DFT results

formula; system; theory; remark; initial-state O 1s binding-energy shift (relative to its element's mean in the defect-free film) [eV]; initial-state O 1s binding-energy shift (relative to the same atom without the defect) [eV]
amorphous InGaZnO4 of low density (5.24 g/cm³); "O atom (bonded to 1 In, 1 Ga and 1 Zn; 3.32 Å from the defect) at an O vacancy (charge 0; the missing O was bonded to 3 In and 1 Zn; nearest metals In at 1.5 Å, In at 2.0 Å, Zn at 2.8 Å, In at 2.8 Å and In at 3.3 Å)"; r2SCAN meta-GGA; "not checked against measurements; a learned potential made the glass; with the core hole its sign may differ"; -0.36; -0.01